Formula, Space group, System, Method, Result
SnGeSeTe, R3m, -1.5% biaxial strain in the (0001) plane, LDA, computed minimum direct band gap 0.394 eV
KRhSe2, R3m, "+3% biaxial strain in the (0001) plane, other dimensions held", HSE06, computed minimum direct band gap 1.774 eV; energy relative to the unstrained structure 19.76 meV per atom; mean biaxial stress (tension positive) 4.343 GPa
ZnTiIrGa, F-43m, -, LC-ωPBE, computed minimum direct band gap 5.297 eV
CdZn2In2O6, R3m, +3% biaxial strain in the (11-20) plane, PBEsol, computed minimum direct band gap 0.197 eV